Computed values

Li2BaSe2 [No. 164] by PET-OMat-S (machine-learned potential) -> modulus of rigidity (Hill average) 21.23 GPa, Young's modulus E in the Hill approximation 52.50 GPa, elastic constant C11 55.30 GPa, elastic constant C12 17.61 GPa, elastic constant C13 21.20 GPa, elastic constant C33 70.85 GPa
HfTa2NbC4 [No. 47] by PET-OMAD-S (machine-learned potential) -> modulus of rigidity (Hill average) 155.0 GPa, Young's modulus E in the Hill approximation 392.6 GPa, polycrystalline Poisson's ratio ν (Hill average) 0.266, speed of sound (longitudinal, polycrystalline) 6.218 km/s, polycrystalline shear wave velocity 3.509 km/s, Debye temperature from elastic constants 518.9 K
Cu3AgGe2S4Te2 [No. 1] by PBEsol -> modulus of rigidity (Hill average) 26.59 GPa, Young's modulus E in the Hill approximation 70.85 GPa, maximum zone-centre phonon frequency ω_max of the modelled cell 378.6 1/cm, excess enthalpy over a mechanical mixture of Imm2 Ag2GeS2Te and Imm2 Cu2GeS2Te 3.063 meV per atom, polycrystalline Poisson's ratio ν (Hill average) 0.332, speed of sound (longitudinal, polycrystalline) 4.435 km/s
Pd4Ni [No. 139] by MEAM (force field) -> modulus of rigidity (Hill average) 55.59 GPa, Young's modulus E in the Hill approximation 152.1 GPa, elastic constant C11 287.7 GPa, elastic constant C12 126.3 GPa, elastic constant C13 168.1 GPa, elastic constant C33 229.9 GPa
MgCd2HgSe4 [No. 121] by PET-MAD-S 1.6 (machine-learned potential) -> modulus of rigidity (Hill average) 15.59 GPa, Young's modulus E in the Hill approximation 42.15 GPa, elastic constant C11 58.98 GPa, elastic constant C12 41.43 GPa, elastic constant C13 41.42 GPa, elastic constant C33 60.49 GPa
Ta3W4Mo [Pmm2] by EAM (force field) -> modulus of rigidity (Hill average) 104.3 GPa, Young's modulus E in the Hill approximation 272.9 GPa, polycrystalline Poisson's ratio ν (Hill average) 0.308, speed of sound (longitudinal, polycrystalline) 4.753 km/s, polycrystalline shear wave velocity 2.502 km/s, Debye temperature from elastic constants 323.1 K
Ti2AlSb3 [No. 115] by MACE-MPA-0 (machine-learned potential) -> modulus of rigidity (Hill average) 55.81 GPa, Young's modulus E in the Hill approximation 138.8 GPa, elastic constant C11 163.8 GPa, elastic constant C12 84.32 GPa, elastic constant C13 46.12 GPa, elastic constant C33 142.3 GPa
half-Heusler NbIrSn by PBEsol -> modulus of rigidity (Hill average) 75.21 GPa, Young's modulus E in the Hill approximation 199.3 GPa, elastic constant C11 282.6 GPa, elastic constant C12 144.0 GPa, elastic constant C44 79.40 GPa